r²SCAN run on tetragonal Be4ZnS5 (space group I-4) finished: r2SCAN electronic dielectric constant = 5.07